Calculated properties

* NpU2Tl3Se6 (space group C2/m, #12): r2SCAN+rVV10 effective mass of electrons 0.47 m0
* VScLa2S6 (space group P2_1/c, #14): r²SCAN effective mass of electrons 1.00 m0
* HfLa2Cs2S6 (space group C2/m, #12): r2SCAN+rVV10 effective mass of electrons 0.83 m0
* CsMgGaBr4 (space group P21/m): r2SCAN+rVV10 effective mass of electrons 0.86 m0
* SrCuHF6 (space group P-1, #2): r²SCAN effective mass of electrons 8.70 m0
* LaMn2O5 (space group Pbam): r2SCAN+U effective mass of electrons 6.30 m0
* PrCeNa2Se4 (space group P2/m, #10): r2SCAN+rVV10 effective mass of electrons 0.71 m0
* Ba2V5O24P4 (space group Cm, #8): r2SCAN+U effective mass of electrons 3.90 m0
* C12H8N6O2S2 (space group P-1): r2SCAN+rVV10 effective mass of electrons 3.80 m0
* CaC2O4 (space group Pmna, #53): r²SCAN effective mass of electrons 4.90 m0
* NaPb2LaCl8 (space group P2/m): r2SCAN+rVV10 effective mass of electrons 1.40 m0
* Tc2ZnSr6O12 (space group C2/m, #12): r²SCAN effective mass of electrons 2.00 m0